PtNi3Ga4 intermetallic [R3, rhombohedral] / DFT (LDA) / DOS within ~0.2 eV of E_F 0.326 states/eV per atom
Sr3Co8Al intermetallic [P63/mmc, hexagonal] / DFT-PBE / length of lattice vector a 5.344 angstrom / c lattice constant 16.17 angstrom
ordered ZrGe0.5Si0.5O4 [I-4, tetragonal], uniaxial strain ε = -2.4% along [001] / MACE-MPA-0 (machine-learned potential) / V/N 10 Å3/atom
Ga3In3As2Sb4 [Cm] / DFT-PBEsol / density 5.601 g/cm³ / mean distance to the closest neighbouring atom 2.601 angstrom / length of lattice vector a 22.60 angstrom / cell parameter along the b axis 4.365 angstrom / c lattice constant 7.591 angstrom / angle between the a and c axes of the conventional cell 109.5 deg